DFT results

GGA-PBE run on Be₃HgS₄ [P3m1] finished: effective mass of electrons = 0.35 m0
GGA-PBEsol run on Hg₃PbSe₂Te₂ [Cm] (remark: doubtful: the gap is so narrow that the bands may be inverted) finished: effective mass of electrons = 0.12 m0
GFN1-xTB (tight binding) run on W₄SeS₇ [Cm] finished: effective mass of electrons = 0.63 m0
PBE+D3 run on Al₅NP₄ [Imm2], -1.6% [010] uniaxial strain finished: effective mass of electrons = 0.43 m0
r²SCAN+D3(BJ) run on Sn₅ZnO₆ [P4mm] finished: effective mass of electrons = 0.38 m0
r²SCAN run on InKP₂S₇ [C2] finished: effective mass of electrons = 1.29 m0
GFN1-xTB (tight binding) run on SnSi₆C₇ [R3m], uniaxial strain ∥ [0001]: -2.25%, transverse dimensions constant finished: effective mass of electrons = 0.60 m0
GLLB-SC run on PbO, two-dimensional crystal, +1% in-plane biaxial strain finished: effective mass of electrons = 0.42 m0
GFN1-xTB (tight binding) run on 10H-SiC [P3m1], uniaxial strain ∥ [11̄00]: +2%, transverse dimensions constant finished: effective mass of electrons = 0.61 m0; vs experimental value: unstrained SiC (phase not stated): electron mass = 0.6 m_e
rev-vdW-DF2 run on Mo₃WTe₈ [Pmm2], -0.8% (010) biaxial strain (remark: doubtful) finished: effective mass of electrons = 0.46 m0
r²SCAN run on tausonite (TiSrO₃), -1% (001) biaxial strain finished: effective mass of electrons = 0.61 m0; vs experimental value: TiSrO3 (Pm-3m): electron mass = 1.3 m_e (density-of-states, degenerate n-type, Schottky barrier tunnelling)
revPBE run on HfGeO4 [P-4m2] finished: effective mass of electrons = 0.26 m0
LDA run on GeHf2N4 [Pm] finished: effective mass of electrons = 0.42 m0
r²SCAN run on Ti₅PbBa₄O₁₅ [P4/mmm] finished: effective mass of electrons = 0.67 m0
GGA-PBEsol run on HfSiC₂ [P3m1] finished: effective mass of electrons = 0.73 m0
GGA-PBE run on 10H-ZnS, -1.5% (101̄0) biaxial strain finished: effective mass of electrons = 0.17 m0; vs experimental value: unstrained ZnS (phase not stated): electron mass = 0.28 m_e (at Γ)
revPBE run on alpha-quartz GeO₂ [P3₂21] finished: effective mass of electrons = 0.49 m0
GGA-PBE run on HfCe₃O₈ [P4/mmm], at 1.5 GPa (remark: doubtful) finished: effective mass of electrons = 7.33 m0
LDA (VWN) run on ZrNBr [Pmmn] (remark: doubtful) finished: effective mass of electrons = 0.45 m0
r²SCAN run on Nb₂SrO₆ [P4/mmm], +2.25% (001) biaxial strain (remark: doubtful) finished: effective mass of electrons = 0.44 m0
PBE+D3(BJ) run on Cd₃HgS₄ [P3m1], at the lattice parameters of HgZn₃S₄ finished: effective mass of electrons = 0.11 m0
r²SCAN run on BaSnHf2O6 [Pmm2], -0.8% biaxial strain in the (001) plane (remark: doubtful) finished: effective mass of electrons = 0.94 m0
revPBE run on CuPt-ordered GaInP₂, at the lattice parameters of InAlP₂ finished: effective mass of electrons = 0.10 m0; vs experimental value: GaInP2 (partially ordered, R3m): electron mass = 0.08 m_e (film, from linear shift of interface free-electron to acceptor line in GaAs/GaInP2 heterostructure, magneto-photoluminescence)
PBE+D3(BJ) run on Zn₂Mg₅O₇ [C2/m] (remark: doubtful: the cell isn't fully relaxed) finished: effective mass of electrons = 0.30 m0